According to ωB97M-V without VV10//ωB97X-D3(BJ), gaseous Sc(MeCp)3 (name: tris(methylcyclopentadienyl)scandium) has a dipole moment of 0.76 D.

At the scalar-relativistic r²SCAN level, an isolated Rh⁰–Ba⁰ atom pair (sign convention: + for a positive Ba end, state: lowest found) shows a μ(R = 1.4 Å) of 4.78 D, a μ(R = 1.5 Å) of 5.20 D, a μ(R = 1.6 Å) of 5.48 D, a μ(R = 1.8 Å) of 5.65 D, a μ(R = 2 Å) of 5.46 D and a μ(R = 2.2 Å) of 5.17 D.

At the ωB97M-V without VV10//ωB97X-D3(BJ) level, gaseous WH2F4 (name: tetrafluorodihydridotungsten) shows a dipole moment of 0.95 D.

According to ωB97M-V without VV10//ωB97X-D3(BJ), gaseous Si(NH2)4 (name: tetraaminosilane) has a dipole moment of 0.00 D.

According to PBE0-D3(BJ), gaseous WF6(thf) (thf: tetrahydrofuran) has a dipole moment of 6.33 D, a highest occupied molecular orbital eigenvalue, ε_HOMO of -8.86 eV, a computed HOMO-LUMO energy gap of 5.50 eV, a zero-point vibrational energy of 354.8 kJ mol⁻¹, a standard-state entropy at 298 K of 481 J/(mol K) and a strongest infrared absorption peak, harmonic wavenumber of 669 cm-1.

According to ωB97M-V without VV10//ωB97X-D3(BJ), gaseous SiF2(NCO) (name: difluoro(isocyanato)silicon) has a dipole moment of 1.02 D.

According to scalar-relativistic r²SCAN, an isolated pair of neutral Sn and I atoms (lowest electronic state found, positive if the I end is positive) has a μ(R = 0.35 Å) of 2.77 D, a μ(R = 0.4 Å) of 3.33 D, a μ(R = 0.45 Å) of 1.04 D, a μ(R = 0.5 Å) of 0.88 D, a μ(R = 0.6 Å) of -0.24 D and a μ(R = 0.7 Å) of 0.44 D.

According to ωB97M-V without VV10//ωB97X-D3(BJ), gaseous LiMe (name: methyllithium) has a dipole moment of 5.65 D.

At the ωB97M-V without VV10//ωB97X-D3(BJ) level, gaseous CoOBr (name: bromooxocobalt) shows a dipole moment of 0.02 D.

At the ωB97M-V without VV10//ωB97X-D3(BJ) level, gaseous La(NH2)3 (name: triamidolanthanum) shows a dipole moment of 0.03 D.

According to ωB97X-D3(BJ), gaseous MoH(cyclo[CH2CHCHCHCHCHCH])(Si(OSiH3)3)(CO)2 has a dipole moment of 5.39 D.

At the scalar-relativistic r²SCAN level, an isolated O⁰–Mn⁰ atom pair (sign convention: + for a positive Mn end, state: lowest found) shows a μ(R = 0.9 Å) of -2.74 D, a μ(R = 1 Å) of -1.82 D, a μ(R = 1.1 Å) of -1.83 D, a μ(R = 1.2 Å) of 0.67 D, a μ(R = 1.3 Å) of 1.69 D and a μ(R = 1.4 Å) of 2.66 D.

According to rev-vdW-DF2, gaseous Ga2(C8H15N2)2(Me)4 (C8H15N2 has SMILES CC(C)(C)N=C1CCC[N-]1) (from the crystal with space group P21/c, 4 formula units per primitive cell, hypothetical packing copied from the Al analogue) has a dipole moment of 3.46 D, a d_avg(Ga–N) of 2.022 Å and a d_avg(Ga–C) of 1.991 Å.

According to ωB97M-V without VV10//ωB97X-D3(BJ), gaseous FeBr(CO) (name: bromo(carbonyl)iron) has a dipole moment of 3.44 D.

According to ωB97M-V without VV10//ωB97X-D3(BJ), gaseous Rh(NH2)2 (name: diamidorhodium) has a dipole moment of 1.42 D.

According to PBE0-D3(BJ), gaseous cyclo[C(CH3)(SiCl3)CHCHCHCH] has an electric dipole moment of 2.07 D, an orbital energy of the HOMO, ε_HOMO of -6.84 eV, a computed HOMO–LUMO energy gap of 5.60 eV, a ZPE of 309.0 kJ mol⁻¹ and a Sm° (T = 298 K) of 436 J/(mol K).

According to PBE0-D3(BJ), gaseous Ti(NH2)3(NMe2) has a dipole moment of 0.41 D, a highest occupied molecular orbital eigenvalue, ε_HOMO of -6.33 eV, a computed HOMO-LUMO energy gap of 5.83 eV, a zero-point vibrational energy of 408.9 kJ mol⁻¹, a standard-state entropy at 298 K of 455 J/(mol K) and a strongest infrared absorption peak, harmonic wavenumber of 713 cm-1.

At the scalar-relativistic r²SCAN level, an isolated Ar⁰–K⁰ atom pair (sign convention: + for a positive K end, state: lowest found) shows a μ(R = 2.8 Å) of -2.14 D, a μ(R = 3 Å) of -2.00 D, a μ(R = 3.25 Å) of -1.73 D and a μ(R = 3.5 Å) of -1.45 D.

According to ωB97M-V without VV10//ωB97X-D3(BJ), gaseous Bi(SiH3)3 (name: tris(silyl)bismuth) has a dipole moment of 0.84 D.

According to ωB97M-V without VV10//ωB97X-D3(BJ), gaseous GaMe(iPr) (name: isopropyl(methyl)gallium) has a dipole moment of 0.51 D.

According to ωB97M-V without VV10//ωB97X-D3(BJ), gaseous Ti(OiPr)2 (name: diisopropoxotitanium) has a dipole moment of 0.21 D.

According to ωB97M-V without VV10//ωB97X-D3(BJ), gaseous Ru(CO)3(NMe3) (name: tricarbonyl(trimethylamine)ruthenium) has a dipole moment of 6.20 D.

According to PBE0-D3(BJ), gaseous CH3Br has an electric dipole moment of 1.84 D, an orbital energy of the HOMO, ε_HOMO of -7.93 eV, a computed HOMO–LUMO energy gap of 7.49 eV, a ZPE of 97.7 kJ mol⁻¹ and a Sm° (T = 298 K) of 246 J/(mol K).

At the PBE0-D3(BJ) level, gaseous MnI3 shows a dipole moment of 1.87 D, a highest occupied molecular orbital eigenvalue, ε_HOMO of -7.28 eV, a computed HOMO-LUMO energy gap of 2.07 eV, a zero-point vibrational energy of 4.5 kJ mol⁻¹, a standard-state entropy at 298 K of 405 J/(mol K) and a strongest infrared absorption peak, harmonic wavenumber of 300 cm-1.

According to PBE0-D3(BJ), gaseous AlH2(OEt) has a dipole moment of 0.91 D, a highest occupied molecular orbital eigenvalue, ε_HOMO of -8.04 eV, a computed HOMO-LUMO energy gap of 6.99 eV, a zero-point vibrational energy of 219.9 kJ mol⁻¹, a standard-state entropy at 298 K of 329 J/(mol K) and a strongest infrared absorption peak, harmonic wavenumber of 780 cm-1.

At the ωB97X-D3(BJ) level, gaseous In(SiH3)F2 shows a dipole moment of 4.82 D.

At the ωB97X-V level, gaseous MoO(OSi(NH2)3)F3 shows a dipole moment of 6.00 D.

At the ωB97M-V without VV10//ωB97X-D3(BJ) level, gaseous SiH2(OH) (name: dihydrido(hydroxo)silicon) shows a dipole moment of 1.31 D.

At the PBE0-D3(BJ) level, gaseous WOCl3 shows an electric dipole moment of 1.32 D, an orbital energy of the HOMO, ε_HOMO of -6.50 eV, a computed HOMO–LUMO energy gap of 2.83 eV, a ZPE of 17.6 kJ mol⁻¹ and a Sm° (T = 298 K) of 380 J/(mol K).

According to scalar-relativistic r²SCAN, an isolated pair of neutral Ne and S atoms (lowest electronic state found, positive if the S end is positive) has a μ(R = 0.35 Å) of 1.28 D, a μ(R = 0.4 Å) of -0.42 D, a μ(R = 0.45 Å) of -0.27 D, a μ(R = 0.5 Å) of -1.53 D, a μ(R = 0.6 Å) of -4.23 D and a μ(R = 0.7 Å) of -4.91 D.

According to PBE0-D3(BJ), gaseous Al(EtCp)I2 has an electric dipole moment of 4.36 D, an orbital energy of the HOMO, ε_HOMO of -6.78 eV, a computed HOMO–LUMO energy gap of 5.45 eV, a ZPE of 375.6 kJ mol⁻¹ and a Sm° (T = 298 K) of 473 J/(mol K).

According to rev-vdW-DF2, gaseous Rh(hfac)(C2H4)2 (from the crystal with space group Pnma, 4 formula units per primitive cell) has a dipole moment of 2.53 D, a harmonic wavenumber of the lowest-frequency vibrational mode of 14 cm-1, a d_avg(Rh–O) of 2.049 Å and a d_avg(Rh–C) of 2.121 Å.